Simulation summary

HISS run on Y6SbTe3S2 (space group C2/m), (010) surface, 6.2 Å film (remark: doubtful: it includes the strain energy of another functional's geometry) finished: surface energy per unit area = 0.93 J m⁻²
GAM run on Sc₅RhGa₄ (101) (space group P4/mmm), slab thickness = 12.9 Å (remark: doubtful: it includes the strain energy of another functional's geometry) finished: surface energy per unit area = 1.84 J m⁻²
HSE06 run on Nb₂CSb (112̄0) (space group R3̄m), slab thickness = 8.2 Å (remark: doubtful: it includes the strain energy of another functional's geometry) finished: surface energy per unit area = 2.06 J m⁻²
HSE06 run on PbCd₃S₄ (010) (space group Cm), slab thickness = 6.3 Å finished: surface energy per unit area = 0.28 J m⁻²